Calculated properties

Formula, Space group, Method, Result
C₅H₄BrClCuN, P2₁/c, HSE, calculated least direct gap 3.02 eV; calculated band gap with spin-orbit coupling 2.74 eV
C1 O4 Sn2, P2₁2₁2₁, HSE, calculated least direct gap 4.33 eV; calculated band gap with spin-orbit coupling 4.09 eV; calculated least direct gap with spin-orbit coupling 4.26 eV
B2 H4 O4, P2₁/c, HSE, calculated least direct gap 6.32 eV; calculated band gap with spin-orbit coupling 6.31 eV
ScGaO3, Pnma, HSE, calculated least direct gap 6.22 eV; calculated band gap with spin-orbit coupling 6.22 eV
C4H10N2, P21/c, HSE, calculated least direct gap 6.19 eV; calculated band gap with spin-orbit coupling 6.16 eV
O6 Pa1 Ti2, P-31m, HSE, calculated least direct gap 1.41 eV; calculated band gap with spin-orbit coupling 1.29 eV
Al1 Na1 O8 S2, C2/m, HSE, calculated least direct gap 8.05 eV; calculated band gap with spin-orbit coupling 7.80 eV
orthorhombic K₃SbS₄, -, HSE, calculated least direct gap 3.40 eV; calculated band gap with spin-orbit coupling 3.39 eV; calculated least direct gap with spin-orbit coupling 3.39 eV
C₁₅H₁₅N₃OS, P-1, HSE, calculated least direct gap 3.38 eV; calculated band gap with spin-orbit coupling 3.30 eV
Y2VO5, C2/c, HSE, calculated least direct gap 2.81 eV
C10H10CuN2O6P2, P-1, HSE, calculated least direct gap 4.60 eV
Ag1 Cl5 Cs1 Zn1, C2/c, HSE, calculated least direct gap 1.41 eV
BaSrFe4O8, P-31m, HSE, calculated least direct gap 4.74 eV
Ce1 Ge1 K1 Se4, P2₁, HSE, calculated least direct gap 2.55 eV
La3BO3N2, Pnma, GW (G₀W₀@r2SCAN), calculated least direct gap 2.38 eV; quasiparticle weight at valence top 0.77; quasiparticle weight at conduction bottom 0.82; calculated band gap with spin-orbit coupling 2.38 eV; calculated least direct gap with spin-orbit coupling 2.38 eV
C₁₆H₁₇NSi, P2₁/m, HSE, calculated least direct gap 3.75 eV; calculated band gap with spin-orbit coupling 3.70 eV